Within HSE06, a-In-Zn-O (In:Zn = 2:1) containing an O_i defect (at a site where it rests at charge 0 as a peroxide ion, with O bonded to In at 2.21 Å, In at 2.27 Å, In at 2.27 Å, and O bonded to In at 2.09 Å, In at 2.36 Å, In at 2.64 Å, Fermi level at the conduction band minimum, against ½O2) (remark: a learned potential made the glass; not checked against measurements, and a related check on crystals missed; a single hole may be bound too weakly; one site in one model) is found to have an energy required to form the defect in charge state -1 of 0.62 eV.